Computed values

Al6 B1 Fe10(10-11) [P-31m]; r²SCAN; E_vac − EF: 4.19 eV
ThFe2Al10 [Cmcm], (010) surface; r²SCAN; E_vac − EF: 4.46 eV
Ge3 Ta5(211) [I4/mcm]; r²SCAN; E_vac − EF: 4.33 eV
Cu5In [P-62m], (10-10) surface; r²SCAN; E_vac − EF: 4.55 eV
L10 CoPt [P4/mmm], (201) surface; r²SCAN; E_vac − EF: 4.79 eV
Au1 Nb1(102) [P4/nmm]; r²SCAN; E_vac − EF: 4.35 eV
Laves phase KBi2(311); r2SCAN+rVV10; E_vac − EF: 3.32 eV
La1 Mn2 Ni3(11-20) [P6/mmm]; r²SCAN; E_vac − EF: 3.72 eV
Ce1 Ga2(10-11) [P6/mmm]; r²SCAN; E_vac − EF: 3.64 eV
Ca2 Sr1 Zn2(061) [Cmmm]; r²SCAN; E_vac − EF: 2.82 eV
Cu2 Sn1(001) [P4/nmm]; r2SCAN+rVV10; E_vac − EF: 4.66 eV
In1 Pt1 Sr1(100) [Pnma]; r²SCAN; E_vac − EF: 2.45 eV